Simulation summary

compound, space group, theory, volume [Å³ per atom]
rhombohedral cadmium aluminate, No. 160, PBEsol, 10.6
tetragonal Co5MnP, No. 123, MACE-MPA-0 (machine-learned potential), 11.2